Calculated properties

Task: estimate the r2SCAN+rVV10 with HSE06 band edges result for Er incorporated on the Ge sublattice in orthorhombic GeSe (at chemical potentials of 0 eV (Er) and 0 eV (Ge) with respect to the elemental reference phases) (remark: the guest's 4f shell is frozen; not checked against measurements).
Answer: energy of formation for net charge +1 with the electron chemical potential at the VBM -4.21 eV and formation energy with the Fermi level at midgap -3.53 eV

Q: What does transition-state theory on r2SCAN+rVV10 give for the etch step CH3F(g) → CH3 (on 3 Ta) + F (on 3 Ta) (CH3F breaking its C-F bond) on Ta(110) at zero adsorbate coverage (simulation cell with a 1.23 nm² cross-section parallel to the surface) (remark: not checked against measurements)?
A: The log10 of the rate per empty site in s⁻¹ for gas-phase reactant at 1 Torr crossing the barrier at 25 °C is 3.9, the log10 of the rate per empty site in s⁻¹ for gas-phase reactant at 1 Torr crossing the barrier at 250 °C is 3.6, the log10 of the rate per empty site in s⁻¹ for gas-phase reactant at 1 Torr crossing the barrier at 600 °C is 3.8, the log10 of the first-order rate constant in s⁻¹ for reaction of the adsorbed reactant at 25 °C is 7.0, the log10 of the first-order rate constant in s⁻¹ for reaction of the adsorbed reactant at 250 °C is 9.7 and the log10 of the first-order rate constant in s⁻¹ for reaction of the adsorbed reactant at 600 °C is 11.2.

Q: What does PBEsol on HSE06 geometries give for tungsten incorporated on the hafnium sublattice paired with scandium incorporated on the hafnium sublattice (W_Hf–Sc_Hf) in monoclinic hafnia [P2₁/c, No. 14] (charge +2, spin 1/2, about C1 symmetry, nucleus: O with 3 Hf at 2.04 to 2.18 Å, 2.74 Å from the atom with the most spin) (remark: the sign means little, as η is near 1)?
A: The ¹⁷O quadrupole coupling constant is -1.37 MHz.

Q: What does binary-encounter-Bethe (BEB) theory on G0W0 levels//ωB97X-D3(BJ) give for gaseous AlCl3(C2H4) (name: trichloro(ethylene)aluminium) (remark: this method missed its lab check)?
A: The peak electron-impact total ionization cross section (TICS) is 18.0 Å².

Q: What does DFT (r2SCAN) give for Cu substituting for Ga at the P core of a 30° Shockley partial in gallium phosphide [F4̄3m, No. 216] (Burgers vector 1/6⟨112⟩, line along ⟨110⟩, glide plane (111), core structure: glide set, with its core atoms paired along the line, one defect per 15.4 Å of line) (remark: not checked against measurements)?
A: The ε(+1/0) − E_VBM in the bulk is 0.02 eV, the ε(0/-1) − E_VBM in the bulk is 0.19 eV and the ε(-1/-2) − E_VBM in the bulk is 0.63 eV.

Q: What does ωB97M-V/SMD//B3LYP-D4 with no outer waters give for the aqueous [Hf(C₂O₄)₂(OH)(H₂O)₂]⁻ ion (pentagonal bipyramidal, singlet, ligand bound by 4 carboxyl O; ligand, in any protonation state: oxalate)?
A: The partial charge on Hf from IAO population analysis is 1.74 e, the mean intrinsic atomic orbital charge per oxalate ligand is -1.37 e, the OH ligand charge (IAO) is -0.41 e, the mean IAO fragment charge per aquo ligand is 0.20 e and the intrinsic atomic orbital (IAO) charge of the most positive hydrogen is 0.445 e.

Q: What does DFT (r2SCAN) give for 4H-SiC (P63mc) doped with thallium to 1.3×10²¹ cm⁻³ (2.78% of the silicon sites) (neutral dopants in periodic images, 4 C neighbours (hexagonal site), cell of undoped host at r2SCAN, 3m) (remark: not checked against measurements; another form is close in energy, and other methods may prefer it)?
A: The avg. NN bond length at the Tl atom is 2.162 Å, the shortest Tl nearest-neighbor distance is 2.144 Å, the maximum nearest-neighbor (NN) distance d_max of Tl is 2.168 Å, the off-site displacement of the thallium atom is 0.03 Å, the net magnetisation per impurity atom is 0.78 μ_B and the mean undoped-host bond length at the substitution site is 1.888 Å.

Task: estimate the DFT (r2SCAN) result for interstitial N paired with interstitial O in cobalt [Fm3̄m, No. 225] (pair at 2.54 Å in a cell of 108 lattice sites, bridged by 2 host atoms, 6 Co in the first shell of N, 6 in that of O).
Answer: change in relaxation volume upon pair formation 0.2 Å³, largest shift in position of any host atom 0.25 Å, Bader charge on N -1.22 e, d_min(N-Co) 1.86 Å, Bader charge on O -1.16 e and d_min(O-Co) 1.92 Å

Task: estimate the rev-vdW-DF2//r2SCAN+rVV10 result for H-terminated Ge(110) (one H per top Ge atom) with 4.4 HF per nm² adsorbed (simulation cell with a 1.36 nm² cross-section parallel to the surface) (remark: a rebuilt layer, which a real surface needn't reach; r2SCAN+rVV10 missed its lab check on level shifts).
Answer: vacuum level offset between the modified and unmodified surfaces (modified minus unmodified), referenced to the bulk-like region of the slab 0.52 eV

Q: What does DFT (r2SCAN) give for an O atom (bonded to 3 In and 1 Ga; 3.74 Å from the defect) at an O vacancy holding two H (charge +2; as one H on metal and a hydroxyl; the missing O was bonded to 3 In and 1 Ga; nearest metals Ga at 2.0 Å, In at 2.1 Å, In at 2.2 Å, In at 2.4 Å and In at 3.6 Å) in amorphous In-Ga oxide (In:Ga = 3:1) (remark: such values missed their lab check; a learned potential made the glass)?
A: The ¹⁷O NMR quadrupolar coupling parameter C_Q is 2.14 MHz and the quadrupolar asymmetry parameter ηQ is 0.48.

Q: What does rev-vdW-DF2 give for the reaction acac* → CH3C(CH)O* + CH3CO* on Co/Si-terminated CoSi2(110) (acac: acetylacetonate) (remark: not checked against measurements)?
A: The reaction energy at infinite separation of the adsorbed species is -0.03 eV.

Task: estimate the r2SCAN molecular dynamics result for one impact of a neutral 35 eV Ar atom on bare a-Al₂O₃ (normal-incidence trajectory aimed 0.1 Å off the highest atom (O), 0.10 Å from O at the top and 1.49 Å from Al at depth 0.5 Å below the top, slab at 0 K, depths from the highest host atom, positive downward) (remark: the total energy wasn't well conserved; one trajectory, not a mean; a learned potential made the glass).
Answer: Ek(slab) after 43.5 fs 20.31 eV, Ek(slab) after 74.4 fs 16.18 eV, Ek(slab) after 156.5 fs 14.05 eV, Ek(slab) after 224.1 fs 14.03 eV, Ek(slab) after 256.2 fs 11.46 eV and Ek(slab) after 321.8 fs 9.34 eV

Q: What does TASK give for a Ga vacancy near the interface of amorphous Al2O3 on β-Ga2O3(-201) (β-Ga₂O₃, 2.3 Å from interface 1) (remark: one site in one model; one charge is only metastable; includes a wider rearrangement of the stack; the same calculation in HSE06 missed its lab check)?
A: The thermodynamic transition level ε(0/-1) relative to the β-Ga₂O₃ VBM is -0.71 eV.

Q: What does PBE0-D3(BJ) on r2SCAN+rVV10 geometries give for the reaction Ge-O + CH3OH → Ge-OCH3 + H-O of one molecule with one Ge-O bond in a-GeO₂ (one bond chosen as representative, 1.76 Å long, coordination 4 O at the attacked Ge and 2 Ge at the leaving O, angle at that O 116°) (remark: not checked against measurements; a learned potential made the glass)?
A: The reactant complex energy with respect to the isolated molecule and the empty glass is 0.16 eV.

Q: What does RPBE give for the Co impurity in a Σ5(001) twist boundary of FCC Ir (solute concentration per unit boundary area: 1.35 nm⁻²) (remark: the same calculation in r2SCAN missed its lab check)?
A: The min. E_seg, E(most stable segregation site) − E(most stable site in bulk Ir) is -0.18 eV.

Q: What does DFT (r2SCAN) give for an In atom (bonded to 5 O; to 6 O without the defect; 2.23 Å from the defect) at an O vacancy (charge 0; the missing O was bonded to 4 In; nearest metals In at 1.6 Å, In at 2.2 Å, In at 2.2 Å, In at 2.6 Å and In at 3.6 Å) in amorphous In-Ga-O with In:Ga = 2:1 (remark: not checked against measurements; a learned potential made the glass; with the core hole its sign may differ)?
A: The In 1s XPS binding energy shift (initial-state approximation) referenced to the mean of all In sites in the defect-free film is 0.20 eV and the In 1s BE shift (initial state only, same atom, defective minus pristine) is 0.63 eV.

Q: What does r2SCAN+rVV10 give for an O atom (bonded to C, and to 2 W of the surface) of intact adsorbed RuCpEt(CO)2 on adsorbate-free W (110) facet (0.88 nm⁻² coverage)?
A: The O–C bond length is 1.36 Å, the shortest O–W_surf bond distance is 2.18 Å, the length of the longest bond from oxygen to surface tungsten is 2.24 Å and the height above the topmost non-hydrogen atom of the adsorbate-free surface is 1.8 Å.

Q: What does HSE06-D3(BJ)//r2SCAN+rVV10 give for the reaction O-Fe(C5H5)* + N2H4 → O-Fe(NHNH2)* + CpH (co-reactant's ligand exchange; following O-H* + FeCp2 → O-Fe(C5H5)* + CpH; the grafted Fe is bonded to one O and one OH of the surface) on low-cristobalite SiO₂(101) with 4.9 single silanol groups per square nanometre (cell cross-section 1.63 nm² parallel to the surface) (remark: r2SCAN+rVV10 missed its lab check on barriers; a lower path may exist)?
A: The barrier height referenced to the adsorbed state is 1.51 eV, the transition state energy with respect to the isolated reactants is 0.40 eV, the Ea,rev (from adsorbed products) is 0.48 eV and the overall reaction barrier, maximum energy rise from any state to a subsequent state, including product desorption is 1.81 eV.

Task: estimate the PBEsol on r2SCAN geometries result for dissolved Li in ZrB2 [P6/mmm] (rich limits set by the pure elements or spontaneous vacancies, ignoring other compounds) (remark: not checked against measurements; may not be converged with the cell's size; this route is in doubt).
Answer: Zr-rich equilibrium activation enthalpy of interstitial diffusion, with its most stable site as the zero of energy 3.41 eV and B-rich equilibrium activation enthalpy of interstitial diffusion, with its most stable site as the zero of energy 6.65 eV

Task: estimate the r2SCAN+rVV10 result for Al substituting for Si at the coincidence interface of Si-terminated CoSi2(111) with two sheets of graphene (substituting on the most open Si site, one solute atom per 1.10 nm², matched at 3:7 surface cells, rotated by 10.9°, graphene strained by 0.1% and 0.1%) (remark: not checked against measurements; an idealized interface, with no sites tried inside the graphene).
Answer: bulk-to-segregation-site energy difference for the solute, substitutional in bulk CoSi₂ as reference (negative = exothermic segregation) 0.11 eV

Task: estimate the r2SCAN-D4/SMD//B3LYP-D4 with no outer waters result for the aqueous equilibrium [RuO(OH)4] + C4H6O6 ⇌ [RuO2(C4H4O6)(H2O)] + 2 H2O (ligand, in any protonation state: L-tartrate) (remark: not checked against measurements, and ωB97M-V/SMD's mean absolute error on binding constants is 9.3 log units).
Answer: log Keq at 25 °C 0.6

Task: estimate the transition-state theory on rev-vdW-DF2//r2SCAN+rVV10 result for the etch step (*C)2(*CF)CF + HF(g) → (*C)(*CF)CF2 + *CH (HF breaking the C-C back bond) on diamond(100)-(2×1):F, one F per dimer carbon atom (computational cell spanning 1.01 nm² in the surface plane) (remark: r2SCAN+rVV10 missed its lab check on barriers).
Answer: log10 reaction rate (s⁻¹ per free site, from gas, 1 Torr, 25 °C) -110.0, log10 reaction rate (s⁻¹ per free site, from gas, 1 Torr, 250 °C) -61.8 and log10 reaction rate (s⁻¹ per free site, from gas, 1 Torr, 600 °C) -36.0

Task: estimate the B3LYP-D4/C-PCM result for the first transition state in the aqueous cleavage of the Si-O bond of Si(CF3)(OH)2-OSiH3 (a cluster model of a low-k film or a silane's monolayer) by HF with H3O⁺ (3 further explicit waters, etchant at 1 mol/L, its parts already together, associative path; at this point: Si-F forms and H transfer).
Answer: Si–O distance to the leaving group 1.612 Å, imag. freq. (abs. value) 211 cm-1, length of the partially formed Si-F bond 2.275 Å and bond angle between the attacking and departing groups 82 °

Task: estimate the CCSD(T)//ωB97X-D3(BJ) result for the gas-phase EI fragmentation pathway Fe(CO)₅ + e⁻ → [Fe(CO)₄]⁺ + CO + 2e⁻ (remark: a large triples correction; a ground state's spin is unsure).
Answer: thermodynamic threshold (T = 0 K) 9.30 eV

Task: estimate the r2SCAN+rVV10 result for the reaction CoI* + Cl* → CoClI(g) at the added Co atom (originally bonded to 4 Cl) on CoCl2(10-14) with one added CoCl2 unit (1.49 nm² cell) (remark: not checked against measurements).
Answer: desorption energy of the etching product 1.54 eV

Q: What does hybrid DFT (HSE06) give for an oxygen vacancy defect paired with chlorine incorporated on the oxygen sublattice (Vac_O–Cl_O) in monoclinic zirconium dioxide [P2₁/c, No. 14] (charge +2, spin 1/2, on the O site with 3 Zr at a mean 2.09 Å and the O site with 3 Zr at a mean 2.09 Å, about C1 symmetry, nucleus: Zr with 6 O at 2.03 to 2.29 Å and 1 Cl at 2.55 Å, 6.07 Å from the atom with the most spin) (remark: hardly checked against measurements for such a metal; much of the isotropic part may be the PAW potential's error; the isotropic part is numerically unsure by about 3 MHz; the orbital term is left out, and may be large; the isotropic part lacks core polarization)?
A: The ⁹¹Zr isotropic hyperfine coupling constant is -11.9 MHz.

Q: What does hybrid DFT (HSE06) give for a regular Hf atom (as a self-trapping site) near the interface of HfO2/SiO2 on Si(001) (0.7 Å into the amorphous SiO2 from interface 2, the first interface of SiO2 with HfO2, at a site bonded to 5 O) (remark: one site in one model; shallow levels aren't counted)?
A: The q for all EF within the Si band gap is 0.00 e.

Task: estimate the optB88-vdW//rev-vdW-DF2 result for the reaction H2* → 2 H* on Si-terminated PtSi(011) (axes b < a < c) precovered with 6.3 Cl per nm² (1.58 nm² cell) (remark: not checked against measurements; the surface itself rearranges).
Answer: reaction energy at infinite separation of the adsorbed species 0.04 eV

Q: What does DD-r2SCAN give for lead incorporated on the magnesium sublattice (Pb_Mg) in magnesium oxide [Fm3̄m, No. 225] (M_tot = 1 μ_B at q = +1, M_tot = 0 μ_B at q = 0) (remark: such barriers missed their lab check, and real ones can be far lower)?
A: The ΔEb for electron capture, q = +1 (classical, from potential energy curves along the configuration coordinate) is 1.74 eV, the Eb (Marcus), electron capture, q = +1 is 1.89 eV, the hole capture barrier Eb (classical, CCD, initial charge state q = 0) is 2.19 eV and the nonradiative hole capture barrier in the Marcus approximation, charge state 0 before capture is 1.66 eV.

Q: What does PBEsol on HSE06 geometries give for an O vacancy with added 2 H (charge 0; at the interface; nearest its centre are Si at 1.2 Å, H at 1.5 Å and O at 1.5 Å) in a stack of (001)Si/HfO₂ structure (remark: atoms' shifts narrowly missed their lab check; one small model of the interface)?
A: The initial-state shift in the 4f binding energy of one hafnium atom caused by the defect centered 3.5 Å away is 0.28 eV, the initial-state shift in the 1s binding energy of one oxygen atom caused by the defect centered 3.6 Å away is -0.02 eV, the initial-state shift in the 1s binding energy of one oxygen atom caused by the defect centered 3.9 Å away is 0.03 eV, the average initial-state Si 2p BE shift due to the defect for 2 atoms 3.9 Å from its center is 0.06 eV, the initial-state shift in the 1s binding energy of one oxygen atom caused by the defect centered 4.0 Å away is 0.02 eV and the average initial-state Si 2p BE shift due to the defect for 2 atoms 4.6 Å from its center is -0.07 eV.

Q: What does DD-r2SCAN give for titanium incorporated on the silicon sublattice paired with magnesium incorporated on the silicon sublattice (Ti_Si–Mg_Si) in beta-silicon nitride (ground-state configuration in each charge state) (remark: not checked against measurements)?
A: The relaxation volume in charge state -2 with the Fermi level at the valence band maximum is 16.7 Å³, the relaxation volume of the defect with charge -2, electron chemical potential at the CBM is 12.2 Å³, the formation energy shift per percent of tensile biaxial (001) strain, q = -2, at EF = EV is -324 meV/%, the strain sensitivity of the defect formation energy under [100] uniaxial tensile stress, signed minimum over orientations (q = -2, Fermi level at VBM) is -115 meV/% and the strain coefficient of the formation energy (tension positive) for uniaxial loading along [100] with free lateral relaxation, most positive over orientations, charge -2, Fermi level at EV is -65 meV/%.

Q: What does r2SCAN+rVV10 on r2SCAN geometries give for interstitial Zn in amorphous Zn₂SiO₄ (cell average, taking the minimum-energy configuration from each cell) (remark: not checked against measurements; a learned potential made the glass; charge or spin leaves the guest in some cells; a charge between them is left out, as it didn't stay on the guest)?
A: The (+2/0) charge transition level above the VBM is 2.17 eV.